When the reaction Ru(EtCp)2 → Ru(EtCp)* + EtCp* (Ru(EtCp)2 = bis(ethylcyclopentadienyl)ruthenium) on Rh(111) (clean surface) (0.99 nm² surface unit cell, gas-phase pressure of 10 Pa) is calculated with transition-state theory on rev-vdW-DF2//r2SCAN+rVV10 (remark: this method missed its lab check on sticking probabilities; a higher saddle may lie on the way; crowded by its periodic images; its electronic state is in doubt; r2SCAN+rVV10's magnetism here may be an artefact; the adsorbed molecule has a nearly broken bond), the log10 of net reaction events per site per second at 150 °C, disregarding competing reactions is 4.2, the log10 of net reaction events per site per second at 250 °C, disregarding competing reactions is 4.1, the log10 of net reaction events per site per second at 350 °C, disregarding competing reactions is 4.1 and the log10 of net reaction events per site per second at 450 °C, disregarding competing reactions is 4.0. When the reaction MoO2Br* + H2 → MoHO2* + HBr on amorphous Al$_2$O$_3$ with 7.2 OH per nm², carrying the product of O-H* + MoO$_2$Br$_2$ → O-MoO$_2$Br* + HBr (1.11 nm² surface unit cell, gas-phase pressure of 10 Pa) is calculated with transition-state theory on optB88-vdW//r2SCAN+rVV10 (remark: not checked against measurements; one patch of a glass that a learned potential made; the slab has a lower form), the log10 of net reaction events per site per second at 150 °C, disregarding competing reactions is -16.3, the log10 of net reaction events per site per second at 250 °C, disregarding competing reactions is -12.7, the log10 of net reaction events per site per second at 350 °C, disregarding competing reactions is -10.2 and the log10 of net reaction events per site per second at 450 °C, disregarding competing reactions is -8.5. When the reaction RuCp2 → C10H9Ru* + H* (by C-H scission; RuCp2 = bis(cyclopentadienyl)ruthenium) on disordered RuO2 layer on Ru(0001), with 3.8 OH per nm² (a model of ruthenium's native oxide) (1.57 nm² cell, gas at 10 Pa) is calculated with transition-state theory on optB88-vdW//r2SCAN+rVV10 (remark: r2SCAN+rVV10 missed its lab check on sticking probabilities; a higher saddle may lie on the way; a lower path may exist; its electronic state is in doubt; one patch of a glass that a learned potential made; the product can fall back, so it assumes a further step that takes 1 s; with estimated vibrations), the log10 of net reaction events per site per second at 150 °C, disregarding competing reactions is -10.7, the log10 of net reaction events per site per second at 250 °C, disregarding competing reactions is -10.6, the log10 of net reaction events per site per second at 350 °C, disregarding competing reactions is -11.2 and the log10 of net reaction events per site per second at 450 °C, disregarding competing reactions is -11.5. When the reaction Ru(tmm)(CO)3 → C7H5O3Ru* + H* (by C-H scission, and then H2O leaves to the gas; Ru(tmm)(CO)3 = tricarbonyl(trimethylenemethane)ruthenium) at a full inhibitor layer of aniline (bound by aniline + OH* → C6H6N* + H2O; 3.6 per nm²), less one molecule per cell, on OH-terminated wz-CoO(0001), 5.7 bridge-bonded OH per nm², a model for cobalt's native oxide (1.40 nm² surface unit cell, gas-phase pressure of 10 Pa) is calculated with transition-state theory on HSE06-D3(BJ)//r2SCAN+rVV10 (remark: not checked against measurements; an unconfirmed saddle; other bonds change too; with estimated vibrations), the log10 of net reaction events per site per second at 150 °C, disregarding competing reactions is -8.2, the log10 of net reaction events per site per second at 250 °C, disregarding competing reactions is -6.1 and the log10 of net reaction events per site per second at 350 °C, disregarding competing reactions is -5.0.